DFT results

Compound  Method  Remark  Dissociation energy at 0 K [eV]
bond cleavage in gaseous PtOBr⁻ yielding PtBr⁻ and a neutral O atom  ωB97M-V//ωB97X-D3(BJ)  not checked against measurements; includes a large, rough spin-orbit shift  5.06
gas-phase dissociation Sb(iPr)Cl2⁺ → Sb(iPr)Cl + Cl⁺  ωB97M-V//ωB97X-D3(BJ)  not checked against measurements  7.72
bond cleavage in gaseous InBr2⁻ yielding InBr⁻ and a neutral Br atom  ωB97M-V//ωB97X-D3(BJ)  not checked against measurements  4.15
the gas-phase dissociation TaO2I⁺ → TaO2 + I⁺  ωB97M-V//ωB97X-D3(BJ)  not checked against measurements; includes a large, rough spin-orbit shift  3.68